Computed values

NiPd2Pt5 (I4/mmm) by DFT-r2SCAN => local magnetic moment on Ni 1.21 μ_B, local magnetic moment on Pd 0.14 μ_B